pristine Mo(110), band of the bend of CH bonded to two C and Co (mixed with the C-C stretch of CH bonded to two C and Co; the 3rd highest in wavenumber of 6 such; 2 modes per cell) at the reacting site after the step CoCp(CO)2 → Co(C5H5)(CO)* + CO*, 1.1 nm² cell | r2SCAN+rVV10 (remark: not checked against measurements; the product may have lower forms) | infrared intensity (per cell, field normal to the surface) 0.1 km/mol
pristine Ir(111), band of the skeletal bend at CH bonded to two C and Ru (mixed with the bend of CH bonded to two C and Ir; skeletal bend at Ru bonded to five C and three Ir; the higher in wavenumber of 2 such; 2 modes per cell) at the reacting site after the step RuCp2 → Ru(C5H5)* + C5H5*, 1.0 nm² cell | r2SCAN+rVV10 (remark: not checked against measurements; the product may have lower forms) | infrared intensity (per cell, field normal to the surface) 4.0 km/mol
zinc-blende ZnS(110) slab bearing two intact H2S, one SH and one H for every three surface Zn atoms, band of the bend of SH bonded to three Zn (the lower in wavenumber of 2 such; one mode per cell) at the reacting site after the step S-H* + HfCl4 → S-HfCl3* + HCl, 1.2 nm² cell | r2SCAN+rVV10 (remark: not checked against measurements; the product may have lower forms; less sure, as it couples to atoms that were held) | infrared intensity (per cell, field normal to the surface) 2.0 km/mol
hydroxylated α-cristobalite SiO2(101) (single silanols, 4.9 OH/nm²), band of the Si-O stretch of OH bonded to Si (the lower in wavenumber of 2 such; one mode per cell) at the reacting site after the step Mg-O-H* + Hf(NMe2)4 → Mg-O-Hf(NMe2)3* + HNMe2 (earlier: MgCp2 binds at O-H and loses Cp as CpH, then H2O replaces the grafted group's Cp with OH, releasing CpH), 1.6 nm² cell | DFT-PBEsol (remark: not checked against measurements; the product may have lower forms; rough, from few k-points) | infrared intensity (per cell, summed over both in-plane directions) 120 km/mol
H-passivated Si0.5Ge0.5(100)-2×1 surface with one H atom per dimer atom, band of the C-C stretch of CH3 bonded to C (mixed with the N-C stretch of CH2 bonded to C and N; the lower in wavenumber of 2 such; 2 modes per cell) at the reacting site after the step Si-H* + Hf(NEtMe)4 → Si-Hf(NEtMe)3* + HNEtMe, 1.2 nm² cell | rev-vdW-DF2 (remark: not checked against measurements; one random arrangement of the alloy; the product may have lower forms) | infrared intensity (per cell, field normal to the surface) 5.6 km/mol
clean Si(111)(2×2) with adatoms, band of the wag of PH2 bonded to Si (one mode per cell) at the reacting site after the step PH3(g) → PH2* + H* (at an adatom and the nearest rest atom (bare Si and bare Si)), 1.5 nm² cell | DFT-PBEsol (remark: not checked against measurements; the product may have lower forms) | infrared intensity (per cell, field normal to the surface) 0.0 km/mol
(2×1)-reconstructed Ge(100) surface with each dimer capped by one SH and one H and all SH on the same side of the row, band of the Ge-S stretch of SH bonded to Ge (one mode per cell) at the reacting site after the step S-H* + MoO2Cl2 → S-MoO2Cl* + HCl, 1.3 nm² cell | r2SCAN+rVV10 (remark: not checked against measurements; the product may have lower forms) | infrared intensity (per cell, field normal to the surface) 4.3 km/mol
clean (-111) facet of m-ZrO2, band of the Hf-Cl stretch of Cl bonded to Hf (one mode per cell) at the reacting site after the step HfCl4 → HfCl3* + Cl*, 1.3 nm² cell | rev-vdW-DF2 (remark: not checked against measurements; the product may have lower forms; less sure, as it couples to atoms that were held) | infrared intensity (per cell, field normal to the surface) 23 km/mol